Q: What does GGA-PBEsol give for Ru/Ru(1 ML)/Mo(110) with the overlayer pseudomorphic, single adatom (remark: the same calculation in r2SCAN+rVV10 missed its lab check on metal adatoms; probably depends on the cell's size; the added element's arrangement is assumed)?
A: The atomic adsorption energy with respect to the isolated atom (negative means binding) is -6.514 eV.

Task: estimate the HSE06 on r2SCAN geometries result for a Zn atom (bonded to 4 O; to 5 O without the defect; 2.30 Å from the defect) at an O vacancy holding two H (charge +2; as one H on metal and a hydroxyl; the missing O was bonded to 3 In and 1 Ga; nearest metals Ga at 1.8 Å, In at 2.3 Å, In at 2.5 Å, In at 2.5 Å and Ga at 3.6 Å) in amorphous oxide with a metal composition of In:Ga:Zn = 2:1:2 (remark: such values missed their lab check; a learned potential made the glass).
Answer: ⁶⁷Zn quadrupolar coupling constant C_Q -12.1 MHz

Q: What does harmonic transition-state theory on r2SCAN+rVV10//rev-vdW-DF2 give for the dissociation of adsorbed Mo(CO) into adsorbed Mo and adsorbed CO on the Si-terminated (112) surface of tetragonal MoSi₂ (remark: the same calculation in rev-vdW-DF2 missed its lab check on barriers)?
A: The log₁₀ of the forward rate constant k_f (s⁻¹) at 200 °C is -2.0, the log₁₀ of the forward rate constant k_f (s⁻¹) at 300 °C is 0.7, the log₁₀ of the forward rate constant k_f (s⁻¹) at 400 °C is 2.5 and the log10 of the site-normalized backward rate constant in s⁻¹ at unit coverages, 300 °C is 13.1.

Q: What does LAK on r2SCAN geometries give for an O atom (neighbours Ga at 1.82 Å (which has 4 O), Ga at 1.89 Å (3 O), Zn at 1.99 Å (4 O); 2.87 Å from the defect) at an O vacancy holding one H (charge 0; as H on metal; the missing O was bonded to 2 Ga and 1 Zn; nearest metals Ga at 1.8 Å, Ga at 2.1 Å, Zn at 2.4 Å, Ga at 3.6 Å and Ga at 3.6 Å) in amorphous Ga-Zn oxide (Ga:Zn = 2:1) (remark: not checked against measurements; a learned potential made the glass; it may ionize in a larger cell; this form is never the stable one in HSE06)?
A: The one-third of the trace of the ¹⁷O hyperfine tensor is -126 MHz, the smallest-magnitude principal value of the ¹⁷O hyperfine tensor is -118 MHz, the ¹⁷O HFC tensor principal value of intermediate magnitude is -119 MHz and the ¹⁷O HFC tensor principal value of greatest magnitude is -141 MHz.

Task: estimate the HSE result for tetragonal Co₂HfSi₂ (I4/mmm) (remark: not checked against measurements; this method has a lower state, which isn't used).
Answer: total Fermi surface area, summed over both spins 22.4 Å⁻², Fermi velocity averaged over the Fermi surface 6.82 ×10⁵ m/s and Fermi-level DOS per atom 0.285 states/(eV atom)

Task: estimate the ωB97M(2)//PBE0-D3(BJ) result for the gas-phase reaction Ga(NEt2)3 + H2S → Ga(NEt2)2(SH) + HNEt2 (remark: not checked against measurements; the reactants first form a complex; the barrier from the reactants' complex may be much higher).
Answer: ΔH‡ (298 K), one step, relative to separated reactants -3.0 kJ/mol

Q: What does rev-vdW-DF2//r2SCAN+rVV10 give for the reaction N-H* + Hf(NMe2)4 → N-Hf(NMe2)3* + HNMe2 (Hf(NMe2)4 = tetrakis(dimethylamido)hafnium) at a full inhibitor layer of pivalic acid (bound by tBuCOOH + NH2* → C5H9O2* + NH3; 3.4 per nm²) on amorphous Si3N4 with 4.3 NH2 and 4.3 NH per nm² (1.16 nm² cell) (remark: not checked against measurements; from a constrained structure, not a true saddle; its edge-sharing tetrahedra may be unusually reactive; one patch of a glass that a learned potential made; the slab has a lower form)?
A: The ΔE‡ relative to the separated reactants is 9.15 eV, the energy barrier with respect to the adsorbed state is 9.73 eV and the ΔE_TS, inhibited minus uninhibited surface, each at its best site is 9.78 eV.

Q: What does HSE give for a Si3≡C• dangling bond near the SiO₂/4H-SiC(112̄0) interface (0.9 Å deep in the 4H-SiC, measured from interface 2) (remark: one site in one model; this method failed its lab check)?
A: The defect effective U parameter centered on charge state 0 is 2.05 eV.

Q: What does r2SCAN+rVV10 give for the band of the bend of NH bonded to Hf and Si (mixed with the wag of NH2 bonded to Si; the lower in wavenumber of 2 such; one mode per cell) at the reacting site after the step N-H* + HfCl4 → N-HfCl3* + HCl on Si(100)-(2×1), with one NH2 and one H on each dimer, and every NH2 on the same side of the row (1.2 nm² cell) (remark: not checked against measurements; this method's intensities are noisy on Si and Ge, and weak ones by twofold or more; the product may have lower forms)?
A: The per-cell infrared absorption intensity for light polarized normal to the surface is 5.7 km/mol.

Q: What does LAK on r2SCAN geometries give for an O atom (bonded to 1 In, 1 Ga and 1 Zn; 3.79 Å from the defect) at interstitial H (charge +1; as a hydroxyl; nearest metals Ga at 2.4 Å, Zn at 2.5 Å, Ga at 3.2 Å, In at 3.3 Å and In at 3.6 Å) in amorphous In-Ga-Zn oxide (In:Ga:Zn = 1:1:2) (remark: such values missed their lab check; a learned potential made the glass)?
A: The ¹⁷O QCC (C_Q) is 3.63 MHz.

Task: estimate the ωB97X-D3(BJ) result for gaseous Ti(tBu)Cl3⁺ (doublet, cation of: (tert-butyl)trichlorotitanium) (remark: the ion is at best metastable).
Answer: min. Hirshfeld spin on one Cl atom -0.01 and highest Hirshfeld atomic spin density on any Cl atom 0.04

Q: What does r2SCAN on r2SCAN+rVV10 geometries give for a free-standing (100) slab of polar orthorhombic (Pca21) HfO₂ with 6 cation layers (polar axis c, 1×2 cell, bare, doped with 2 N for O and 1 O vacancy per 51 Å² cell, dopants in the second cation layer) (remark: the same calculation in r2SCAN+rVV10 missed its lab check; the doped film is only metastable with the dopants in the middle)?
A: The dopant E_seg vs. mid-film position (favorable if negative) is -0.262 eV per N.